Simulation summary

[LAK on r2SCAN geometries] In-Ga-Zn oxide (amorphous, 5:1:6 metal atomic ratio), O atom (bonded to 2 In and 2 Zn at 1.93 to 2.24 Å), defect-free, quenched sample 6 (remark: such values missed their lab check; a learned potential made the glass): ¹⁷O quadrupole coupling C_Q (eQV_zz/h) = -1.75 MHz
[r2SCAN+rVV10] wurtzite-type AlN(0001) layer contacted on both sides by grounded WSi2(110) electrodes, 8 cation planes thick, tetragonal WSi2 strained to fit the film, abrupt single-domain model, polarized from bottom to top, with one N vacancy in the outermost layer at the top interface, one per 75 Å², neutral cell, planes counted from the interface that the polarization points away from (remark: not checked against measurements; an electrode reconstructed): Fermi-level density of states of cation layer 7 = 0.0077 per eV per cation, Fermi-level density of states of cation layer 8 = 0.016 per eV per cation
[r2SCAN+rVV10//rev-vdW-DF2] reaction AlH(CH3)2* → Al(CH3)2* + H* on Al-terminated θ-CuAl2(001) precovered with 2.2 Me-amd per nm², 1.83 nm² cell, Me-amd: N,N'-dimethylacetamidinate (remark: the same calculation in rev-vdW-DF2 missed its lab check on clean surfaces' barriers; the layer has a lower arrangement that the search missed): Ea from the adsorbed reactant = 0.70 eV, reverse activation energy relative to the separately adsorbed products = 0.08 eV, transition-state energy relative to the gas-phase reactant = -1.52 eV
[PBEsol ΔSCF on HSE06 geometries] GaN/SiO2 heterostructure formed on the polar surfaces of GaN, O atom (bonded to 2 Si at 1.62 to 1.64 Å with an angle of 128°; 4.0 Å from the defect's centre; 1.4 Å into the amorphous SiO2 from the interface at the N face (000-1) of GaN) at an O vacancy (charge +2; 1.3 Å into the amorphous SiO2 from the interface at the N face (000-1) of GaN) in a stack (remark: atoms' shifts narrowly missed their lab check; one small model of the interface; includes a wider rearrangement of the stack): O 1s XPS peak shift toward higher binding energy from the average position inside the amorphous SiO2 before the defect is introduced = 0.76 eV, O 1s binding energy shift due to initial-state effects, relative to the line averaged over the interior of the amorphous SiO2 before the defect is introduced = 1.48 eV, O 1s CLS, screening part (ref. mean line inside defect-free a-SiO2) = -0.72 eV
[PBEsol on HSE06 geometries] amorphous SiO2 with an amorphous ZrO2 overlayer, O vacancy (charge +2; 3.1 Å into the amorphous SiO2 from the interface; nearest its centre are O at 1.3 Å, O at 2.1 Å and Si at 2.2 Å) in a stack (remark: atoms' shifts narrowly missed their lab check; one small model of the interface): initial-state O 1s binding energy shift due to the defect, for a single atom 1.3 Å from the defect centre = 0.24 eV, initial-state O 1s binding energy shift due to the defect, for a single atom 2.1 Å from the defect centre = 1.93 eV, initial-state contribution to the defect-induced Si 2p binding-energy shift ΔEB of an individual atom 2.2 Å from the defect center (algebraically lower of 2 distinct shifts at that distance) = 0.26 eV, defect-induced ΔEB(Si 2p) (initial state, one atom 2.2 Å from the defect center, higher of 2 distinct values there) = 1.86 eV, initial-state O 1s binding energy shift due to the defect, for a single atom 2.5 Å from the defect centre = 1.87 eV, initial-state O 1s binding energy shift due to the defect, for a single atom 2.7 Å from the defect centre = 0.32 eV
[r2SCAN] a-In2O3, O atom (bonded to 4 In; to 3 In without the defect; 2.19 Å from the defect) at interstitial H (charge -1; as a hydroxyl; nearest metals In at 2.4 Å, In at 2.6 Å, In at 2.6 Å, In at 2.9 Å and In at 2.9 Å) (remark: not checked against measurements; a learned potential made the glass; it may ionize in a larger cell; metals trap two of the electrons, and in HSE06 such forms are almost never as stable as charge +1; includes a lasting rearrangement of the glass; without the cell's charged background, about 0.2 eV higher per unit of positive charge; with the core hole its sign may differ): initial-state ΔBE(O 1s) vs. the O mean in the defect-free film = -0.22 eV, initial-state O 1s core-level shift (CLS) from the same atom's binding energy in the pristine structure = -0.19 eV
[HSE06] ordered ZnSe0.25S0.75 (P-43m), As(Zn) defect, an ordered alloy, with the pure elements as reservoirs (remark: not checked against measurements): formation energy E_f of the defect with charge -1 for a Fermi level at the top of the valence band = 6.31 eV
[r2SCAN] β-Ga2O3 (C2/m) with Se on 1.11% of the O sites (6.3×10²⁰ cm⁻³), periodic array of neutral dopants, site beside 3 Ga (1 of them tetrahedral), at the undoped r2SCAN lattice, no spin-orbit coupling (remark: not checked against measurements): number of delocalized host-band carriers per dopant atom = 0.00
[r2SCAN+rVV10] otherwise H-covered Ge(110), reaction PCl3(g) → PCl2* + Cl* (dissociative adsorption) at two bonded surface atoms (bare Ge and bare Ge), 1.36 nm² cell (remark: this method missed its lab check on barriers; a lower path may exist): barrier height referenced to the adsorbed state = 0.41 eV, ΔETS with reactants at infinite separation as reference = -0.18 eV, Ea,rev = 2.10 eV, Ea,overall (largest energy increase from any state to a later one) = 0.41 eV
[transition-state theory on RPBE//r2SCAN+rVV10] a-HfO2 surface, OH coverage 6.7 nm⁻², etch step *Hf + *OH + HCl(g) → *Hf-Cl + H2O(g) (HCl turning OH into H2O), 1.19 nm² cell (remark: not checked against measurements; a barrierless path may exist; a higher saddle may lie on the way; a lower path may exist; one patch of a glass that a learned potential made; the products lie above the transition state; the saddle covers only a later part of the step): base-10 logarithm of the forward rate per unoccupied site in s⁻¹, from the gas at 1 Torr, 250 °C = 2.3, base-10 logarithm of the forward rate per unoccupied site in s⁻¹, from the gas at 1 Torr, 600 °C = 2.0, lg k from the beginning of the path, k in s⁻¹, at 25 °C = 11.0
[r2SCAN] amorphous In-Ga oxide (In:Ga = 1:2), Ga atom (bonded to 4 O; to 5 O without the defect; 2.52 Å from the defect) at an O vacancy (charge +2; the missing O was bonded to 1 In and 2 Ga; nearest metals In at 2.4 Å, Ga at 2.5 Å, Ga at 2.6 Å, Ga at 2.8 Å and Ga at 3.2 Å) (remark: such values missed their lab check; a learned potential made the glass; includes a lasting rearrangement of the glass): ⁷¹Ga C_Q = 23.9 MHz, quadrupole asymmetry parameter η = 0.45
[r2SCAN] rhombohedral YOF (R-3m), Br on F's site: net atomic charge of Br from Bader analysis, defect charge state +2 = 0.20 e, net atomic charge of Br from Bader analysis, defect charge state 0 = -0.67 e
[RPBE//rev-vdW-DF2] the reaction HCOOH* → HCO* + OH* on Ru(10-15) precovered with 1.2 dmpd per nm², 1.69 nm² cell, dmpd: 2,4-dimethylpentadienyl (remark: any barrier to entering the layer is left out): transition-state energy relative to the gas-phase reactant = 0.03 eV
[r2SCAN] indium(III) phosphide, Ni(i) defect, in the lowest form on its migration path (remark: this method missed its lab check): minimum principal component of the elastic dipole tensor for q = 0 (positive = expansive) = 0.0 eV, intermediate eigenvalue of the elastic dipole tensor in charge state 0 (positive for lattice expansion) = 0.0 eV, largest eigenvalue of the defect force-dipole tensor at charge 0 (positive when the defect expands the lattice) = 4.8 eV
[HSE06] alpha-aluminium oxide (R-3c), Zn(Al)-Hf(Al), charge -1, spin 1/2, about C1 symmetry, nucleus: Al with 6 O at 1.78 to 2.01 Å, 3.63 Å from the atom with the most spin (remark: the isotropic part lacks core polarization): a_iso(²⁷Al) = 33.4 MHz, b(²⁷Al) = (A∥ − A_iso)/2 = 1.33 MHz
[transition-state theory on HSE06-D3(BJ)//r2SCAN+rVV10 with a ωB97M-V cluster correction] a-Si3N4 surface model with 4.3 NH2 sites and 4.3 NH sites per nm², etch step (*N)2SiF2 + HF(g) → (*N)SiF3 + *NH (HF breaking the Si-N back bond; once the site has reacted with 1 HF), at the Si that starts bonded to F at 1.59, F at 1.61, N at 1.73 and N at 1.75 Å, whose 1.73 Å bond breaks, 1.16 nm² cell (remark: r2SCAN+rVV10 missed its lab check on barriers; a proton is already shared or passed in the adsorbed state; its edge-sharing tetrahedra may be unusually reactive; one patch of a glass that a learned potential made; one site of one small amorphous model; the surface is metastable, as it has a lower form): log10(k/s⁻¹) for barrier crossing from the adsorbed state at 25 °C = -12.0, log10(k/s⁻¹) for barrier crossing from the adsorbed state at 250 °C = -1.2, log10(k/s⁻¹) for barrier crossing from the adsorbed state at 600 °C = 4.5
[r2SCAN+rVV10] amorphous SiO2 with 4.1 OH per nm², gain peak (mostly the antisymmetric deformation of CH3 bonded to Si) in the infrared difference spectrum (after less before, reacting groups only, field normal to the surface, 20 cm-1 line width) of the step O-H* + SiMe3Cl → O-SiMe3* + HCl, 1.5 nm² cell (remark: such values missed their lab check in r2SCAN+rVV10; one small patch, and a learned potential made the glass; the product may have lower forms): harmonic wavenumber = 1446 cm⁻¹
[r2SCAN] trinickel silicide (Pm-3m), L12 structure, in tension along [110], other stresses relaxed: effective elastic modulus of the slowest sound wave at tensile strain ε = 2.5% = 76.7 GPa
[HSE06-D3(BJ) on r2SCAN+rVV10 geometries] PtSe2 with a parallel MgCl2 layer on top in AbC CaB stacking, sites lettered from the bottom, anions in capitals, strained to a common lattice (remark: not checked against measurements; sensitive to the layer spacing, which this method didn't relax): ΔE_stack vs. AbC AbC = 85.42 meV per unit cell
[LC-ωPBE-D3(BJ)/SMD//B3LYP-D4] OH⁻-mediated Al–N bond scission in the AlN model cluster AlCl2(H2O)-NHAl(OH)2(H2O) in water, 3 further explicit waters, etchant at 1 mol/L, hydrolysis (remark: this method missed its lab check; includes the metal's uptake of water; the metal may hold too few waters; forms with a further bridge, which can be much lower, were left out): complexation free energy at 25 °C (reactant complex minus separated reactants) = -48.3 kJ mol⁻¹, ΔGTS relative to the free reactants for Al–N bond scission at 25 °C = -8.5 kJ mol⁻¹, G_rel of the product complex (25 °C, reference: infinitely separated reactants) = -95.6 kJ mol⁻¹
[collision-limit rate theory on PW6B95-D3(BJ)//ωB97X-D3(BJ)] reaction of Al(NH2)2F with NH3 to form Al(NH2)3 and HF in the gas phase (remark: the same calculation in ωB97M-V missed its lab check on rates; no saddle was found, and the real rate may be far lower): log10 of an upper bound on the high-pressure-limit rate coefficient in cm³ molecule⁻¹ s⁻¹ at 100 °C = -24.2, log10 of an upper bound on the high-pressure-limit rate coefficient in cm³ molecule⁻¹ s⁻¹ at 200 °C = -21.1, log10 of an upper bound on the high-pressure-limit rate coefficient in cm³ molecule⁻¹ s⁻¹ at 300 °C = -19.0, log10 of an upper bound on the high-pressure-limit rate coefficient in cm³ molecule⁻¹ s⁻¹ at 400 °C = -17.5
[RPBE ΔSCF on r2SCAN+rVV10 geometries] Pt(111) slab with a p(2×2) array of O adatoms in threefold fcc positions (¼ monolayer), O atom (in CO; bonded to C) of the adsorbed product of the step Ru(dmbd)(CO)3 → Ru(dmbd)(CO)2* + CO* (dmbd = 2,3-dimethylbutadiene), coverage 0.94 per nm² (remark: not checked against measurements; the program warned about the relaxation's electronic state; the product may have lower forms): ΔBE(O 1s) vs. O bonded to C in Ru(dmbd)(CO)3(g) (adsorbate-free surface work function added) = -0.68 eV
[PBEsol ΔSCF on r2SCAN+rVV10 geometries] clean W(110) surface, C atom (bonded to 3 F and C) of intact adsorbed CF3COOH, coverage 0.88 per nm² (remark: not checked against measurements): EB(C 1s) + Φ(adsorbate-free surface) − EB(C 1s, C bonded to 3 F and C in CF3COOH gas) = -2.48 eV
[r2SCAN] amorphous In-Ga-Zn oxide (In:Ga:Zn = 2:1:3), O atom (bonded to 2 In and 2 Zn; 3.18 Å from the defect) at an O vacancy holding one H (charge +1; as H on metal; the missing O was bonded to 3 In and 1 Zn; nearest metals In at 2.0 Å, In at 2.1 Å, Zn at 2.5 Å, In at 2.6 Å and Zn at 3.2 Å) (remark: such values missed their lab check; a learned potential made the glass): ¹⁷O quadrupole coupling C_Q (eQV_zz/h) = -3.29 MHz, quadrupole asymmetry parameter η = 0.68
[HSE06] gallium(III) nitride, Be(Ga)-B(Ga), charge 0, spin 1/2, about Cs symmetry, nucleus: Ga with 4 N at 1.95 Å, 4.5 Å from the atom with the most spin, mean of 2 alike: nuclear quadrupole coupling constant (NQCC) of gallium-69 = 1.84 MHz, η = 0.34, site spin magnetisation (Voronoi-cell integration) = 0.000 electrons
[ωB97M-V/SMD//B3LYP-D4] the aqueous cleavage of the Al-O bond of Al(OH)2(H2O)-OSi(OH)3 (a cluster model of a silicate of Al) by HBr, 3 further explicit waters, etchant at 1 mol/L, its parts already together, a path on which the metal first binds the new group (remark: this method missed its lab check; the metal has fewer neighbors than in many solids, so may react far more easily than its film; the metal may hold too few waters; ωB97M-V's barriers on metals are below measured ones; forms with a further bridge, which can be much lower, were left out): gas-phase electronic contribution to the activation free energy at 25 °C = 29.2 kJ mol⁻¹, contribution of implicit solvation to the free energy of activation at 25 °C = 38.4 kJ mol⁻¹, zero-point component ΔE_ZPE of the Gibbs activation energy at 25 °C = -3.9 kJ mol⁻¹, thermal enthalpy component of the free energy barrier at 25 °C = -3.2 kJ mol⁻¹, entropy correction (-TΔS) to the Gibbs activation energy at 25 °C = 7.0 kJ mol⁻¹
[r2SCAN+rVV10] InGaZnO4 (amorphous), reaction In-O + H2 → In-H + H-O of one molecule with one In-O bond, at one 2.2 Å bond picked for a low transition state, with the attacked In bonded to 5 O, and the leaving O to 2 Zn and 2 In at angles of 103°, 104° and 105° to the bond (remark: a learned potential made the glass; other bonds change too; reducing the cations instead may be far more favourable; includes a lasting rearrangement of the glass): zero-point vibrational energy correction to the reaction energy (isolated molecule and bare glass as reactants) = 0.22 eV
[r2SCAN] In-Ga-Zn oxide (amorphous, 1:1:4 metal atomic ratio), Zn atom (bonded to 4 O; 3.69 Å from the defect) at an O vacancy with one H 2.9 Å away (charge -1; as H on metal; the missing O was bonded to 4 Zn; the metals nearest to the vacant site are Zn at 1.1 Å, Zn at 1.6 Å, Zn at 2.2 Å, Zn at 3.2 Å and Zn at 3.3 Å) (remark: such values missed their lab check; a learned potential made the glass; metals trap two of the electrons, and in HSE06 such forms are almost never as stable as charge +1; includes a lasting rearrangement of the glass): ⁶⁷Zn quadrupolar coupling constant C_Q = -22.9 MHz, quadrupole asymmetry parameter η = 0.31
[PBEsol + Kubo-Greenwood] RuAl (Pm-3m), randomly placed Si atoms on Al sites, 11.8 per 100 lattice sites, or 24% of the Al sites, atoms at rest, averaged over directions: electrical resistivity in the T → 0 limit = 4.2 micro-ohm cm, ρ_res/c (c = defect concentration) = 0.36 μΩ cm per % of sites
[G0W0@ωB97X-D3(BJ)//ωB97X-D3(BJ)] gaseous Ir(C5Me5)(C2H4)2, name: bis(ethylene)(pentamethylcyclopentadienyl)iridium (remark: not checked against measurements): binding energy of occupied level 1, counted from the highest, with levels of like energy grouped = 7.0 eV, binding energy of occupied level 2, counted from the highest, with levels of like energy grouped = 7.5 eV, binding energy of occupied level 3, counted from the highest, with levels of like energy grouped = 7.7 eV, binding energy of occupied level 4, counted from the highest, with levels of like energy grouped = 8.4 eV, binding energy of occupied level 5, counted from the highest, with levels of like energy grouped = 8.7 eV, binding energy of occupied level 6, counted from the highest, with levels of like energy grouped = 9.7 eV
[r2SCAN] amorphous In-Ga-O with In:Ga = 1:5, O atom (bonded to 1 In and 2 Ga; 3.69 Å from the defect) at interstitial H (charge -1; as a hydroxyl; nearest metals Ga at 2.5 Å, Ga at 2.5 Å, Ga at 2.6 Å, Ga at 2.6 Å and Ga at 2.9 Å) (remark: not checked against measurements; a learned potential made the glass; metals trap two of the electrons, and in HSE06 such forms are almost never as stable as charge +1; includes a lasting rearrangement of the glass; without the cell's charged background, about 0.2 eV higher per unit of positive charge; with the core hole its sign may differ): initial-state ΔBE(O 1s) vs. the O mean in the defect-free film = -0.04 eV, initial-state O 1s core-level shift (CLS) from the same atom's binding energy in the pristine structure = -0.03 eV
[G₀W₀@r2SCAN + r2SCAN relaxation energies] cubic lanthanum(III) oxide (Ia-3), Pt(La) defect, on the 24d site with 6 O neighbours at a mean 2.45 Å (remark: spin-orbit coupling matters here, and is left out; less sure for a partly filled d or f shell; r2SCAN misplaces the host's 4f levels; a charge may not be stable; the host's gap may be too narrow; not converged with the cell's size; not checked against measurements): (0/+) level relative to the valence band maximum = 2.00 eV, (-/0) level relative to the valence band maximum = 2.13 eV